rhombohedral CaBi2S4 (calcium bismuth sulfide) (space group R-3m) by a calculation of effective masses (r2SCAN on HSE06+D3's structure, without spin-orbit coupling) (remark: or more) → electron mass in the heaviest direction 50 mₑ